According to r2SCAN and r2SCAN+rVV10, Zn3Te2Se (Cc, #9) has a max. EO coefficient r_ij of 3.68 pm/V, a maximum electro-optic figure of merit n³r of 74.6 pm/V and a max. EO figure of merit n³r/ε_r (ε_r parallel to the field) of 7.35 pm/V. According to r2SCAN, defect chalcopyrite HgGa2S4 (I-4) has a max. EO coefficient r_ij of 5.87 pm/V, a maximum electro-optic figure of merit n³r of 87.5 pm/V and a max. EO figure of merit n³r/ε_r (ε_r parallel to the field) of 7.80 pm/V.